* HfRu2N3 (P-3m1): DFT-PBEsol (remark: doubtful) ΔHf -0.3 eV/atom
* KCuMnS2 (I-4m2, tetragonal): PET-OMat-S (machine-learned potential) single-crystal elastic constant C44 7.12 GPa, isotropic Poisson ratio (VRH) 0.294, polycrystalline longitudinal elastic wave velocity vl 3.799 km s⁻¹, transverse acoustic velocity vT in polycrystalline form 2.051 km s⁻¹, θD from the mean sound velocity 246.6 K